scheelite-type KTcO4 (I41/a) | HSE06 | theoretical electronic band gap 5.02 eV